First-principles data

Crystal	System	Method	Remark	⁶⁷Zn HFC tensor eigenvalue of least magnitude [MHz]	Zinc-67 hyperfine interaction along the principal axis of intermediate coupling strength [MHz]	Largest-magnitude principal value of the ⁶⁷Zn hyperfine tensor [MHz]
wurtzite ZnO	nearest-neighbor S<sub>O</sub>–N<sub>O</sub> pair, charge +2, spin 1/2, about C1 symmetry, nucleus: Zn with 3 O at 1.92 to 1.95 Å and 1 S at 2.33 Å, 3.24 Å from the atom with the most spin	HSE06 hybrid DFT	the isotropic part lacks core polarization	-4.05	-6.07	-6.71
β-Ga<sub>2</sub>O<sub>3</sub>	nearest-neighbor Zr<sub>Ga</sub>–Zn<sub>Ga</sub> pair, charge +1, spin 1/2, on the Ga site with 4 O at a mean 1.84 Å and the Ga site with 6 O at a mean 2.00 Å, about C1 symmetry, nucleus: Zn with 4 O at 1.90 to 1.98 Å, part of the defect, 1.98 Å from the atom with the most spin	HSE06 hybrid DFT	the isotropic part lacks core polarization	-9.58	-9.88	-13.2